When double perovskite NbInBa2O6 is calculated with r2SCAN+U, scaled to measurement, the r2SCAN+U photon energy of the ²E_g → ⁴A_2g line of tetravalent manganese is 1.85 eV. When CuInS2 (dopant: Cd, doping density: 10^18.6/cm³, growth: 550 °C at anion share 1 and Cu share 1) is calculated with VASP (PBEsol), the log₁₀ of the valence-band hole concentration in cm⁻³ is 20.28, the base-10 logarithm of the compensating charge per cubic centimeter is 16.5 and the thermodynamic supersaturation is -0.232 eV. When Nb2HSe4 (Pmma, no. 51) is calculated with r²SCAN, the largest site-resolved magnetic moment is 0.21 μ_B, the saturation magnetization is 0.07 T, the abs((N_↑ − N_↓)/(N_↑ + N_↓)) at E_F is 47 % and the energetic preference for ferromagnetism over the lowest-lying alternative ordering is 0.0 meV per magnetic atom. When the (100) surface of BaAg (Pnma) is calculated with r²SCAN, the γ_surf is 0.55 J/m².